When neutral Te on the S site in tetragonal Zn4SSeTe2 (space group No. 82) (32-atom cell, from the pure elements) is calculated with WC (remark: doubtful: it includes the strain energy of another functional's geometry), the defect formation enthalpy ΔH_f is 1.25 eV.